First-principles data

Compound; Symmetry; Method; Highest zone-centre vibration of the computed cell [cm⁻¹]
SrCaMgTeO6; Cm; r2SCAN+D3(BJ)-ATM; 773.4